Calculations on a surface Si atom (bonded to 4 Ni and Si, and to F of the adsorbate; 0.1 Å above the adsorbate-free surface's top heavy atom) beside reacted SiMe3F (split into C3H9Si (on Si) and F (on Si)) on clean NiSi(010) surface (indexed in Pnma with b as the shortest axis) (adsorption density 0.89 nm⁻²) with r2SCAN+rVV10 (remark: the thin slab distorts; the surface is metastable, as it has a lower form; other products may be lower) yield a Si-Ni bond length (min) of 2.26 Å, a distance from Si to its farthest bonded Ni neighbor of 2.44 Å, a r(Si-Si) of 2.47 Å and a silicon–fluorine bond distance to the adsorbate of 1.62 Å.